Calculated properties

r2SCAN run on CsSiAsTe (111) (P4̄3m) finished: surface energy per unit area = 0.15 J/m²
r2SCAN run on Na₁₄Cd₃Sb₄O₂₀ (11̄0) (P1̄) finished: surface energy per unit area = 0.90 J/m²